Computed values

[r2SCAN] tetragonal SrPd4Al8 [#139]: mean Bader atomic volume of strontium = 17.1 Å³, mean Bader atomic volume of palladium = 25.1 Å³, mean Bader atomic volume of aluminum = 12.2 Å³
[r²SCAN+U] triclinic Rb2WClF6 [#1]: shortest W–F distance = 1.89 Å, shortest Rb–F distance = 2.90 Å, shortest Rb–Cl distance = 3.15 Å
[r²SCAN+rVV10] rhombohedral Ca2IrZn [#160]: mean Bader atomic volume of calcium = 23.0 Å³, mean Bader atomic volume of iridium = 43.4 Å³, mean Bader atomic volume of zinc = 20.6 Å³
[r2SCAN] orthorhombic MgCu5 [#65]: V/N = 12.4 A^3/atom
[r2SCAN] tetragonal V2NiRh5 [#139]: V 3d contribution to N(E_F) in states per eV per V atom = 0.57, Ni 3d contribution to N(E_F) in states per eV per Ni atom = 0.68, Rh 4d contribution to N(E_F) in states per eV per Rh atom = 0.51
[HSE06] triclinic GdPSe3S [#2]: computed energy gap = 2.19 eV
[r2SCAN] Ti3TaAl2C2 [P3m1]: interband contribution to ε_2 at 3 eV = 17, interband contribution to ε_2 at 5 eV = 13
[r²SCAN+rVV10] monoclinic Ba6BiSb2Br3 [#12]: average Ba Bader charge = 1.35 e, average Bi Bader charge = -1.79 e, average Sb Bader charge = -1.84 e, average Br Bader charge = -0.88 e
[HSE06] rhombohedral CsRb2Mo3F12 [#166]: max. abs. magnetic moment per Mo atom (within atomic spheres) = 1.69 μ_B
[r2SCAN] NbMnPd6 [P4/mmm]: site-resolved magnetic moment (Mn) = 4.28 μ_B
[HSE06] monoclinic Cu2CdGeSe3S [#8]: computed energy gap = 1.02 eV
[r²SCAN+rVV10] HBr phase III [#36]: mean Bader atomic volume of hydrogen = 5.3 Å³, mean Bader atomic volume of bromine = 37.7 Å³
[r2SCAN] monoclinic Pr2Ta2O7Cl2 [#12]: elastic constant C11 = 190 GPa, elastic constant C12 = 68.7 GPa, elastic constant C13 = 112 GPa, elastic constant C22 = 332 GPa, elastic constant C23 = 92.1 GPa, elastic constant C33 = 239 GPa
[r2SCAN] LaCeMn2Sb2O2 [P4mm]: m_e* = 2.60 mₑ
[r²SCAN+rVV10] monoclinic C11H14O3S2 [#4]: pressure coefficient of the band gap dE_g/dP = -207 meV/GPa, computed dE_g/d ln V = 2.31 eV, computed volume deformation potential of the minimum direct band gap = 2.28 eV, bulk modulus (K) = 11.2 GPa
[r2SCAN] LaRhGe2Si [I4mm]: resistivity × MFP, worst axis = 18.8 ×10⁻¹⁶ Ω m²